Computed values

When a (010) film of AuAsTe (about 8 Å thick (on the ordered crystal's own axes), with Bi for the outermost As) is calculated with DFT-r2SCAN, the density of states within about 0.2 eV of the Fermi level is 0.350 states/eV per atom. We ran DFT-r2SCAN on europium (Eu) (P63/mmc, No. 194) and found that its density of states within about 0.2 eV of the Fermi level is 1.794 states/eV per atom, its mean Fermi velocity is 2.681 10⁵ m/s, its spin polarisation near the Fermi level is 37.97 % and its largest spin moment on one atom is 6.796 μB. In experiments on Eu (phase not stated), the ordered moment is 5.9 μB (for Eu, 4.2 K, neutron diffraction). We ran DFT-r2SCAN on Au5Zn4Ge (P4/mmm, No. 123) and found that its density of states within about 0.2 eV of the Fermi level is 0.228 states/eV per atom. We ran DFT-PBEsol on a (101)-oriented surface of Ti5Sb3 (I4/mcm, No. 140) (7.2 Å thick) and found that its density of states within about 0.2 eV of the Fermi level is 1.122 states/eV per atom. When the (010) surface of Ag5Sn (Cmmm) (18.1 Å film) is calculated with DFT-HSE06, the density of states within about 0.2 eV of the Fermi level is 0.238 states/eV per atom. When a (110) film of TiRh8 (about 11 Å thick ({100} on the underlying cubic axes), with Ru for the outermost Rh) is calculated with DFT-PBEsol, the density of states within about 0.2 eV of the Fermi level is 1.400 states/eV per atom. We ran DFT-PBEsol on the (10-11) surface of Pt2PdSi4 (R-3m) (9.9 Å film) and found that its density of states within about 0.2 eV of the Fermi level is 0.458 states/eV per atom. We ran DFT-HSE06 on the (10-10) surface of LaAu2ZnGa2 (P-3m1) (11.4 Å film) and found that its density of states within about 0.2 eV of the Fermi level is 0.442 states/eV per atom. We ran DFT-HSE06 on the (110) surface of TaAu2Cu (P4/mmm) (6.2 Å film) and found that its density of states within about 0.2 eV of the Fermi level is 0.461 states/eV per atom. When Mg4La2PtAg (Amm2, No. 38) is calculated with HISS, the density of states within about 0.2 eV of the Fermi level is 0.413 states/eV per atom. We ran SG4 on Ir3Pt (P4/mmm) and found that its density of states within about 0.2 eV of the Fermi level is 1.043 states/eV per atom and its mean Fermi velocity is 4.989 10⁵ m/s. When a (010)-oriented surface of ScSbTe (Pnma, No. 62) (8.1 Å thick) is calculated with optPBE-vdW, the density of states within about 0.2 eV of the Fermi level is 0.313 states/eV per atom. We ran HISS+SOC on a (100)-oriented surface of TaNb2C3 (P4/nmm, No. 129) (7.9 Å thick) (remark: doubtful) and found that its density of states within about 0.2 eV of the Fermi level is 0.226 states/eV per atom. When a (001)-oriented surface of AgZn4 (Immm, No. 71) (20.4 Å thick) is calculated with OFR2, the density of states within about 0.2 eV of the Fermi level is 0.345 states/eV per atom. We ran DFT-r2SCAN on a (100)-cut slab of HfNb2Si2 (approximately 10 Å thick, indexed in the ordered unit cell, with Ta on the outermost Nb sites) and found that its density of states within about 0.2 eV of the Fermi level is 0.614 states/eV per atom. When a (100)-oriented surface of SrZn2InGa (I4mm, No. 107) (8.8 Å thick) is calculated with DFT (LDA), the density of states within about 0.2 eV of the Fermi level is 0.467 states/eV per atom. When a (100)-oriented surface of WRh (Pmma, No. 51) (8.8 Å thick) is calculated with DFT-r2SCAN, the density of states within about 0.2 eV of the Fermi level is 0.799 states/eV per atom. We ran DFT-PBEsol on LaCoAl (C2/m) and found that its density of states within about 0.2 eV of the Fermi level is 0.703 states/eV per atom. When MgScS2 (R-3m, No. 166) is calculated with mBEEF, the density of states within about 0.2 eV of the Fermi level is 0.433 states/eV per atom and the mean Fermi velocity is 4.487 10⁵ m/s. When a (110)-oriented surface of MgIr2In (Fm-3m, No. 225) (6.7 Å thick) is calculated with HISS, the density of states within about 0.2 eV of the Fermi level is 0.238 states/eV per atom. When the (10-10) surface of C14 TiZn2 (P63/mmc) (4.3 Å film) is calculated with DFT-HSE06, the density of states within about 0.2 eV of the Fermi level is 0.349 states/eV per atom, the spin polarisation near the Fermi level is -29.12 % and the largest spin moment on one atom is 1.344 μB. We ran DFT-r2SCAN on a (0001) film of TiZn3 (about 8 Å thick, with Ag for the outermost Zn) and found that its density of states within about 0.2 eV of the Fermi level is 0.719 states/eV per atom. When Pd8Cu (I4/mmm, No. 139) is calculated with DFT-PBEsol, the density of states within about 0.2 eV of the Fermi level is 1.642 states/eV per atom, the shear modulus (Hill average) is 61.71 GPa, the Young's modulus (Hill average) is 167.9 GPa, the elastic constant C11 is 302.1 GPa, the elastic constant C12 is 122.5 GPa and the elastic constant C13 is 177.7 GPa. When the (10-10) surface of Y3Au2Ag3 (P-62m) (12.8 Å film) is calculated with DFT-PBEsol, the density of states within about 0.2 eV of the Fermi level is 0.800 states/eV per atom.